Calculated properties

r2SCAN meta-GGA predicts that the La4Sc (101) surface (I4/mmm) (thickness t = 7.2 Å) has a density of states N(E) averaged over approximately E_F ± 0.2 eV of 1.636 states/eV per atom.
DFT (PBEsol) gives the (010) surface of Zr3TiVN5 (Imm2) (8.9 Å film) (remark: not the ground state; doubtful) a density of states N(E) averaged over approximately E_F ± 0.2 eV of 0.483 states/eV per atom, a spin polarization P close to the Fermi level of 2.24 % and a maximum local spin moment of 0.814 Bohr magnetons.